First-principles data

According to r2SCAN meta-GGA, Ce4Ga2O4S5 in P1 has a minimum Ga–S interatomic distance of 2.22 Å and a minimum Ce–O interatomic distance of 2.30 Å.
At the r2SCAN meta-GGA level, IrP3Si3 in No. 4 shows a 5d-projected electron count per Ir site in the occupied bands of 8.0, a centre of gravity of the occupied Ir 5d states with respect to the top of the valence band of -2.89 eV, a 3p-projected electron count per Si site in the occupied bands of 2.5, a 3p-projected electron count per P site in the occupied bands of 3.6 and a centre of gravity of the occupied P 3p states with respect to the top of the valence band of -3.77 eV.
At the r²SCAN shifted to the HSE06 gap level, K3O7Si2Y in No. 194 shows an ordinary index no at 589 nm (E ⊥ c) of 1.61 and a real part of the refractive index for E ∥ c at 589 nm of 1.62.
According to r2SCAN meta-GGA, TaCo5Ga4 in P4/mmm has a Ta 5d partial density of states at the Fermi level per eV per Ta atom of 0.51, a Co 3d partial density of states at the Fermi level per eV per Co atom of 0.40, a Ga 4s partial density of states at the Fermi level per eV per Ga atom of 0.012 and a Ga 4p partial density of states at the Fermi level per eV per Ga atom of 0.11.
At the r²SCAN+rVV10 level, AlInSe4Zn in No. 82 shows a bulk modulus K of 44 GPa.
According to r2SCAN meta-GGA, BiIn6Sn2 in No. 15 has a density of states at the Fermi energy of 0.44 per eV per atom.
At the r²SCAN+rVV10 level, Br10MnY6 in No. 2 shows a ΔE to next VB (same spin) of 0.01 eV.
According to r2SCAN meta-GGA, BMg2Pt5 in No. 107 has a B quadrupolar coupling magnitude of 1.33 MHz and a B NQR frequency ν_NQR (highest line) of 0.667 MHz.
At the HSE06 hybrid DFT level, C4H10N8O8 in No. 14 shows a calculated lowest direct bandgap of 4.75 eV and a calculated band gap with SOC of 4.75 eV.
According to r2SCAN meta-GGA, BaLaCu2O5 in P4/mmm has a highest spin moment in any atom-centred sphere of 0.63 μ_B.
According to r2SCAN meta-GGA, Sr2MgNiSn6 in P-3m1 has an unscreened Drude ħω_p of 3.82 eV, an unscreened plasma energy (minimum over polarisation directions) of 3.08 eV, a lowest-energy plasmon of 12.37 eV, a plasmonic quality factor −ε1/ε2 at 633 nm of 0.40, a solar absorptance at zero transmittance of 36 % and a visible light transmittance of a 10 nm film of 22 %.
At the r2SCAN meta-GGA level, SnTa2 in No. 139 shows an unscreened Drude ħω_p of 4.35 eV, an unscreened plasma energy (minimum over polarisation directions) of 4.13 eV, a lowest-energy plasmon of 19.72 eV, an interband absorption edge of 0.35 eV, a solar absorptance at zero transmittance of 46 % and a visible light transmittance of a 10 nm film of 20 %.
At the r2SCAN meta-GGA level, C4GaSc8 in No. 87 shows a 3d-projected electron count per Sc site in the occupied bands of 1.7, a centroid of the occupied Sc 3d PDOS (EF = 0) of -2.03 eV, a 4s-projected electron count per Ga site in the occupied bands of 1.4, a centroid of the occupied Ga 4s PDOS (EF = 0) of -5.85 eV, a 4p-projected electron count per Ga site in the occupied bands of 2.7 and a centroid of the occupied Ga 4p PDOS (EF = 0) of -1.53 eV.
According to r2SCAN meta-GGA, CV3Zn in No. 63 has a volume of 11.9 Å³/atom.
At the r2SCAN meta-GGA level, Ca2Pd4Sn3 in Cmce shows an ωp of 4.03 eV, a √⟨v_F²⟩ of 5.68 ×10⁵ m/s, a ρ0λ product of 18.3 ×10⁻¹⁶ Ω m², a minimum plasma frequency of 3.74 eV, a ħω_p (max) of 4.32 eV and a ρ × λ (best axis) of 16.5 ×10⁻¹⁶ Ω m².
According to r²SCAN+rVV10, AgCrSrTe3 in No. 11 has a 5p-projected electron count per Te site in the occupied bands of 4.8 and a centre of gravity of the occupied Te 5p states with respect to the top of the valence band of -2.95 eV.
According to r2SCAN meta-GGA, Au5BiZn4 in No. 123 has an E_form of -0.13 eV atom⁻¹.
At the r2SCAN meta-GGA level, Ga3La4Zn in No. 139 shows a reflectivity for light of wavelength 450 nm of 62 %, a reflectivity for light of wavelength 550 nm of 63 %, a reflectivity for light of wavelength 633 nm of 57 % and a reflectivity for light of wavelength 650 nm of 58 %.
At the r²SCAN shifted to the HSE06 gap level, AgLaO8S2 in No. 2 shows a photon energy hν at the 1 per micron onset of direct absorption of 6.08 eV, a calculated absorption onset relative to the band gap of 0.12 eV, a photon energy hν at the 10 per micron onset of direct absorption of 7.54 eV, a linear absorption coefficient (direct transitions, 589 nm) of 0.00 per μm and an ideal solar cell efficiency for a 0.5 μm thick absorber with direct absorption only of 0.0 %.
According to r2SCAN meta-GGA, AuHfInPd in No. 216 has an elastic constant C11 of 160 GPa, an elastic constant C12 of 150 GPa and an elastic constant C44 of 68.8 GPa.
According to r2SCAN meta-GGA, AlNi7P2 in No. 139 has a ρλ along the worst axis of 18.2 ×10⁻¹⁶ Ω m².
According to r²SCAN+rVV10, trigonal zirconium molybdate in No. 163 has a 4d-projected electron count per Zr site in the occupied bands of 1.6, a centre of gravity of the occupied Zr 4d states with respect to the top of the valence band of -3.10 eV, a 4d-projected electron count per Mo site in the occupied bands of 3.4, a centre of gravity of the occupied Mo 4d states with respect to the top of the valence band of -3.59 eV, a 2p-projected electron count per O site in the occupied bands of 4.7 and a centre of gravity of the occupied O 2p states with respect to the top of the valence band of -1.90 eV.
At the r2SCAN meta-GGA level, CaScRh2 in P4/mmm shows a Vzz at the Ca nucleus of -1.55 ×10²¹ V/m², an asymmetry parameter of the electric field gradient at Ca of 0.00, a Ca quadrupolar coupling magnitude of 1.53 MHz, a Ca NQR frequency ν_NQR (highest line) of 0.329 MHz, a Vzz at the Sc nucleus of 0.88 ×10²¹ V/m² and an asymmetry parameter of the electric field gradient at Sc of 0.00.
According to r2SCAN meta-GGA, Hf2N2S in No. 71 has a hole effective mass along the b axis of 0.37 m₀, an effective mass of holes in the a direction of 0.41 m₀ and a hole effective mass along [001] of 8.0 m₀.